Computed values

Cl substituting for Si at the coincidence interface of tetragonal MoSi2(110) with TiN(001) (one solute atom per 1.06 nm², matched at 6:12 surface cells, rotated by 1.7°, TiN strained by 2.7% and -3.8%) was studied in r²SCAN (remark: not checked against measurements; an idealized interface, with no sites tried inside the TiN), where its free-surface segregation energy from a substitutional site in bulk MoSi2 (negative if bound) (solute on the MoSi2 fracture surface) equals -5.08 eV.